DFT results

Within PBEsol, Sc2InN3 in I4/mmm is found to have a bulk modulus of 200 GPa.